Simulation summary

- W₇Ti (space group P4/mmm): r2SCAN with the coupling to phonons r2SCAN Sommerfeld coefficient 7.59 mJ/(mol K²)
- CaAlSiH (space group P3m1): HSE06 hybrid DFT computed band-gap energy 0.89 eV
- NaNdO2 (space group I41/amd), temperature: 300, carriers: electrons, doping: 19: r2SCAN meta-GGA electron drift mobility along the second-best axis at T = 300 K from AMSET 52 cm² V⁻¹ s⁻¹, polar optical phonon (POP) fraction of intrinsic electron scattering at 300 K 96 %, polar optical phonon scattering rate of electrons in the pure crystal at 300 K 67.9 per ps, electron mobility at n = 10¹⁹ cm⁻³ and 300 K (AMSET) 76 cm² V⁻¹ s⁻¹, electron conductivity σn at 300 K (10¹⁹ electrons/cm³, AMSET) 122 S/cm, AMSET-calculated best-axis power factor (PF) at 300 K, maximized over electron concentration 3.5 μW/(cm K²)
- SnCa₃Te₄ (space group R3̄m): r2SCAN meta-GGA ΔHf -1.49 eV atom⁻¹
- Ag₆Si₂O₇ (space group P2/c): r2SCAN meta-GGA net magnetic moment μ 0.00 μ_B/atom
- ordered CdTe₀.₈S₀.₂ (space group I4̄), temperature: 300: Boltzmann equation in r2SCAN+rVV10 average lattice thermal conductivity at 300 K from the Boltzmann transport equation with r2SCAN 3.55 W/m-K, r2SCAN BTE phonon thermal conductivity κph in the direction of poorest heat conduction at 300 K 3.15 W/m-K, lattice thermal conductivity anisotropy ratio κ_max/κ_min at 300 K (BTE, r2SCAN) 1.19, mean phonon Γ/ω (r2SCAN+vdW, 300 K) 2.7 %
- Sn₂CuSb₃ (space group R3m): r2SCAN+rVV10 mean atomic volume 25.7 A^3/atom
- CN (space group Pnnm): HSE06 hybrid DFT computed lowest direct bandgap 6.13 eV, density ρ 3.56 g/cc, formation energy with respect to competing phases 388 meV atom⁻¹
- Ac2Hg5 (space group Ibam): r2SCAN, for the best-conducting or the mean polarisation lowest plasmon excitation energy (polarization-averaged or polarized along the best-conducting direction) 8.79 eV
- GaAs: HSEsol net magnetic moment μ 0.00 μ_B/atom
- Ca₅P₈ (space group C2/m): Boltzmann equation in r2SCAN off-diagonal share of the lattice thermal conductivity at 300 K from r2SCAN Boltzmann transport 5.00 %, lattice thermal conductivity anisotropy ratio κ_max/κ_min at 300 K (BTE, r2SCAN) 1.28, r2SCAN BTE phonon thermal conductivity κph in the direction of poorest heat conduction at 300 K 4.59 W/m-K, mean relative spectral width of the phonon modes at 300 K from Boltzmann transport theory at the r²SCAN level 1.20 %, average lattice thermal conductivity at 300 K from the Boltzmann transport equation with r2SCAN 5.03 W/m-K, direction-averaged κL (r2SCAN, 300 K, 50 nm grains) 3 W/m-K
- CdSc₂N (space group Cmcm): r2SCAN meta-GGA computed band-gap energy 0.00 eV
- TaBSe (space group R3̄m): r2SCAN, intrinsic part, bands filled at 300 K collinear spin Hall conductivity from r2SCAN with spins parallel to the spin current 372 ħ/e S/cm, r2SCAN SHC -264 ħ/e S/cm
- ordered Hf₀.₂₅Ti₀.₇₅C (space group Cmmm): r2SCAN meta-GGA ΔHf -0.96 eV atom⁻¹
- Cu₃La₃Sb₄ (space group I4̄3d): HSE06 hybrid DFT computed lowest direct bandgap 0.58 eV, density ρ 7.54 g/cc, formation energy with respect to competing phases -41 meV atom⁻¹
- VKTeO₆ (space group P3̄1c): r2SCAN meta-GGA net magnetic moment μ 0.00 μ_B/atom
- ordered Ga₀.₅Al₀.₅Sb (space group R3m): r2SCAN meta-GGA net magnetic moment μ 0.00 μ_B/atom
- Al₃Co₄Fe (space group P4/mmm): r2SCAN meta-GGA (remark: the magnetic order is undecided) net magnetic moment μ 0.68 μ_B/atom
- ordered GaSb₀.₁₂₅As₀.₈₇₅ (space group F4̄3m): r2SCAN meta-GGA K0 69 GPa
- RePd (space group P4/mmm): r2SCAN meta-GGA K0 300 GPa
- CrSbO4 (space group I41md): r2SCAN meta-GGA density ρ 6.08 g/cc, formation energy with respect to competing phases -110 meV atom⁻¹, cohesion energy 4.83 eV atom⁻¹
- Ag2CdSiS4 (space group Pmn21): phonons at Γ and the response to a field (r2SCAN) DC dielectric constant specified in the AMSET settings 8.8, effective POP energy 28 meV
- GaTi4N3 (space group P63/mmc): a learned potential, at 300 K with vibrations, on a structure that the potential relaxed and DFT didn't MLIP atomic volume at 300 K with phonon contributions 11.21 A^3/atom
- Sn₂SiTe₆ (space group C2/c): HSE06 hybrid DFT computed lowest direct bandgap 1.31 eV